Computed values

Compound & Symmetry & System & Method & Remark & Result \\
\hline
the reaction Rh(acac)(cod)* → Rh(acac)* + cod* on Rh(111) precovered with 7.6 O per nm² & - & 1.57 nm² cell, acac: acetylacetonate, cod: 1,5-cyclooctadiene & harmonic transition-state theory on optB88-vdW//rev-vdW-DF2 & the same calculation in rev-vdW-DF2 missed its lab check on clean surfaces' barriers; the layer has a lower arrangement that the search missed; the layer rearranges into a higher form than its reference, and a lower one may exist; the search may have missed a lower arrangement of the layer; only an estimate, as no saddle converged; may be too fast, as any rise to the separated fragments isn't counted & log10 of the reactive uptake coefficient at 300 °C, excluding site blocking by the layer -0.5 \\
the aqueous cleavage of the Si-N bond of SiF3-NHBH2 (a cluster model of SiBN) by water (helped by H3PO4) & - & 3 further explicit waters, etchant at 1 mol/L, associative path & PBE0-D3(BJ)/SMD//B3LYP-D4 & this method missed its lab check; no saddle was found, so a constrained structure stands in for it & free energy of the Si–O bond-forming transition state TS1 relative to the isolated reactants at 25 °C 46.7 kJ/mol \\
MoP & P-6m2, hexagonal & freestanding 0.65-nm-thick (11-20)-oriented thin film, slab of 4 atomic layers, ordered Cl adlayer (5.6 atoms/nm²) on the top surface, 300 K, transport along [1-100] & PBEsol on rescaled r2SCAN geometries & not checked against measurements; functionals differ widely on its moments; the adsorbed atoms are so close that they probably repel and overlap & ballistic electrical conductance per unit transverse length 3.57 G₀/nm; G_ballistic/A 0.430 ×10¹⁵ S/m²; conductance per unit cross section relative to bulk in the ballistic limit 0.694; σ/σ_bulk (same constant τ) 0.241; ballistic conductance relative to the clean film along the same crystal direction 1.11 \\
Zn2SnO4 (P4122):Zr_Sn 25%, 3.1×10²¹ cm⁻³ & - & periodically doped with neutral impurities, r2SCAN cell parameters from before doping, excluding SOC & DFT (r2SCAN) & not checked against measurements & mean energy of the Zr d level in the conduction band relative to the VBM 5.23 eV; lower edge of the Zr d level in the conduction band relative to the VBM 4.66 eV; top of the Zr-derived d level resonant in the conduction band, referenced to E_v 5.80 eV; occupancy of the Zr d level in the conduction band 0.0 %; fraction of the conduction-band Zr d level localized on Zr 62 % \\
Mn adatom on graphene, biaxial tensile strain ε = 3%, single-adatom limit & - & - & transition-state theory on r2SCAN+rVV10 & this method missed its lab check on barriers; only a scale, as the barrier is under 3 kT & k_hop per path along the easiest direction (T = 250 °C) 1.6e+11 s⁻¹; k_hop per path along the easiest direction (T = 400 °C) 3.1e+11 s⁻¹ \\
a-InGaZnO4 with 6.9 surface OH sites per nm² & - & band of the O-H stretch of OH bonded to Ga (mixed with the O-H stretch of OH bonded to In and Zr; one mode per cell) at the reacting site after the step O-ZrCl3* + H2O → O-ZrCl2(OH)* + HCl (earlier: ZrCl4 binds at O-H and loses Cl as HCl), cell covering 1.2 square nanometres & DFT-PBEsol & not checked against measurements; one small patch, and a learned potential made the glass; other bonds also changed, which the equation doesn't show; the product may have lower forms & surface-normal component of the infrared intensity per cell 16 km/mol \\
bare monoclinic ZrO2(001) & - & surface Zr atom (bonded to 6 O; 0.9 Å below the adsorbate-free surface's top heavy atom) beside reacted acetylacetone (enol) (split into C5H7O2 (on Zr) and H (on O)), coverage 0.93 per nm² & PBEsol ΔSCF on r2SCAN+rVV10 geometries & its lab check passed, but had no case like this; the surface is metastable, as it has a lower form; other products may be lower; less sure for a transition metal in a compound & Zr 3d5/2 binding energy shift relative to the substrate peak -0.05 eV \\
aqueous conversion of [Ce(H3SiO4)2(H2O)6]⁺ (square antiprismatic, doublet, ligand bound by 2 O, protonated at O ×6) to [Ce(H3SiO4)2(H2O)5]⁺ (capped trigonal prismatic, doublet, ligand bound by 2 O, protonated at O ×6) & - & balanced by liquid water; ligand, in any protonation state: silicate & PBE0-D3(BJ)/SMD//B3LYP-D4 with no outer waters & not checked against measurements & Gibbs energy change under standard-state conditions at 25 °C -5.4 kJ/mol \\
a single W adatom on Mo(110) with Cu in a quarter of its top layer & - & - & transition-state theory on RPBE with r2SCAN+rVV10's prefactor & not checked against measurements; the added element's arrangement is assumed & k_hop per path along the easiest direction (T = 25 °C) 3.7e-08 s⁻¹; k_hop per path along the easiest direction (T = 100 °C) 0.00035 s⁻¹; k_hop per path along the easiest direction (T = 250 °C) 12 s⁻¹; k_hop per path along the easiest direction (T = 400 °C) 3800 s⁻¹ \\
wurtzite GaN with 16.7% Ca and 16.7% Zr on the cation sublattice & - & (0001) layer, -2% biaxial strain, one quasi-random Ga32Ca8Zr8N48 structure, lowest polarization-inversion path found with no constraint on the path, 48 formula units & HSE06 on r2SCAN+rVV10 geometries & - & calculated band gap E_g (at the transition state) 2.62 eV \\
(101)-oriented α-cristobalite SiO2 with a single-silanol surface concentration of 4.9 × 10¹⁴ cm⁻² & - & Si atom (in C3H9O4Si; bonded to 2 O and C, and to O of the surface) of the adsorbed product of the step O-SiMe2(OMe)* + O3 → O-SiMe(OMe)(OOOMe)* (earlier: SiMe2(OMe)2 binds at O-H and loses OMe as MeOH), adsorption density 0.61 nm⁻² & r2SCAN+rVV10 & the product may have lower forms & shortest Si–O bond 1.64 Å; longest Si–O bond length 1.68 Å; length of the Si–C bond 1.84 Å; Si(adsorbate)-O(surface) bond distance 1.60 Å; height z (z = 0 at the top heavy atom of the adsorbate-free surface) 1.6 Å \\
monoclinic HfO2 & - & Lu–Nb complex (LuHf–NbHf), charge +1, spin 1/2, about C1 symmetry, nucleus: O with 2 Hf at 2.14 to 2.16 Å and 1 Lu at 2.33 Å, with the most spin & r2SCAN on HSE06 geometries & - & ¹⁷O NQCC -11.3 MHz; atomic spin population (Voronoi partitioning) 0.646 electrons \\